DSH+SOC predicts that C4H4Cl2HgN2O (space group P21/c) (at 4.5 gigapascals) has a theoretical smallest direct gap of 5.465 eV.
LDA predicts that Fe6CSi2 (space group P-62m) (in the ferromagnetic phase) has a net moment of 1.25 μB/atom.
PBEsol gives Fe8Co3Pt2Ni3 (space group Amm2) a longest distance from Co to its first shell of neighbours of 2.590 Å.
MACE-MPA-0 (machine-learned potential) predicts that CrGeO4 (space group P-421m) has an elastic constant C44 of 95.25 GPa, a Poisson's ratio (Hill average) of 0.289, a longitudinal speed of sound in a polycrystal of 7.865 km/s, a transverse speed of sound in a polycrystal of 4.286 km/s and an elastic Debye temperature of 662.8 K.
PBEsol predicts that AgCuCoSn (space group Pmmm) (shear strain of +3% between the [010] and [100] directions) has a lowest optical phonon at the zone centre (negative if imaginary) of 76.91 cm⁻¹.
r²SCAN predicts that Lu2SSe2 (space group Immm) (-2% [001] uniaxial strain) has a hole mass (harmonic mean over directions) of 0.381 m_e, an energy relative to the unstrained cell of 2.243 meV/atom and a uniaxial stress, positive in tension of -1.295 GPa.
LDA gives C4Cl3CoO4Si (space group R3) a theoretical band gap of 3.81 eV.
rev-vdW-DF2 gives TiCo (space group Pnma) a density of states within about 0.2 eV of the Fermi level of 0.867 states/eV per atom.
WC predicts that In3Lu4Ga (space group P4/mmm) has a density of states within about 0.2 eV of the Fermi level of 0.725 states/eV per atom.
WC gives In2Ga2Al3P7 (space group R3m) (remark: doubtful) a mean electron mass of 0.14 m_e.
rMS-RPBEl predicts that Tl2NbSCl5 (space group I4mm) (remark: doubtful: it relaxed to a cell whose proportions differ from the given one's by over 8%) has a mean electron mass of 2.78 m_e.
WC predicts that vanadium monotelluride (space group Cmcm) has a net moment of 0.00 μB/atom.
PET-MAD-S 1.6 (machine-learned potential) gives Ag2ZnGa2S5 (space group Cm) (-1.5% biaxial strain in the (001) plane) an energy relative to the unstrained cell of 2.417 meV/atom and a mean in-plane stress, positive in tension of -1.226 GPa.
evGW0@r2SCAN predicts that LaInS2 (space group R-3m) has a theoretical smallest direct gap of 2.990 eV.
HSE06+D3(BJ) gives VPt3Se4Te4 (space group P3m1) (in the ferromagnetic phase) a density of states within about 0.4 eV of the Fermi level of 0.190 states/eV per atom, a spin polarisation near the Fermi level of 16.91 % and a largest spin moment on one atom of 1.976 μB.
r²SCAN gives HfTi2PdNi3Sb4 (space group Pm) a density of 8.486 g/cm³, a mean distance to the nearest neighbour of 2.575 Å, a lattice constant a of 6.716 Å, a lattice constant b of 4.127 Å, a lattice constant c of 7.368 Å and a β of the conventional cell of 90.69 °.
HSE06 gives HfW2N3 (space group P21/m) an energy of formation of -0.52 eV/atom.
PBEsol predicts that TaMo4Se10 (space group P1) has a theoretical band gap of 0.00 eV.
BEEF-vdW predicts that CaZn (space group Cmcm) (shear strain of +3.6% between the [100] and [010] directions) (remark: doubtful) has a mean Fermi velocity of 4.454 10⁵ m/s.
MN15-L predicts that SrTlO6Br (space group P312) (remark: doubtful) has a hole mass (harmonic mean over directions) of 8.082 m_e.
rVV10+SOC predicts that RuCo4 (space group I4/m) has a net moment of 0.66 μB/atom.
HSE06 gives Ca5Ga4Ge (space group P4/mmm) (cell parameters taken from Ca5Ga4Sn) a density of states within about 0.2 eV of the Fermi level of 0.374 states/eV per atom.
PBEsol+SOC predicts that CrAsSe (space group Pca21) (FM configuration) has a largest spin moment on one atom of 2.888 μB and a largest orbital moment on one atom, in size of 0.011 μB.
r²SCAN predicts that ScNbNi4Al2 (space group P-6m2) has a theoretical band gap of 0.00 eV.